When an unsaturated Si bond (backing atoms Ge, Ge, Si) in the vicinity of the boundary between HfO$_2$/SiO$_2$ and Si$_{0.75}$Ge$_{0.25}$(001) constrained to the Si in-plane lattice parameter (0.6 Å into the Si0.75Ge0.25 from interface 4, the lower (001) face of Si0.75Ge0.25 against SiO2, total charge 0, reaction: Si• + H2O → Si-OH + H) is calculated with DFT (r2SCAN) (remark: one path at one site in one model; the released atom ends up bonded, not free; may include a change elsewhere in the stack; not checked against measurements), the energy of the initial state with respect to the neutral dangling bond plus free H$_2$O is -0.04 eV, the transition-state energy relative to the isolated neutral dangling bond and gas-phase H$_2$O is 1.09 eV and the ΔE$_{FS}$ vs. DB⁰ + H$_2$O(g) is -0.15 eV.
We ran RPBE on a Si dangling bond (three Si back-bonds) near the interface of SiO$_2$ on Si$_{0.75}$Ge$_{0.25}$(001) coherently strained to Si (0.8 Å into the Si0.75Ge0.25 from interface 2, total charge 0, reaction: Si• + H2O → Si-OH + H) (remark: one path at one site in one model; the bonds that change differ from those named; the released atom ends up bonded, not free; the reactants have a lower arrangement; not checked against measurements) and found that its energy of the initial state with respect to the neutral dangling bond plus free H$_2$O is 0.41 eV.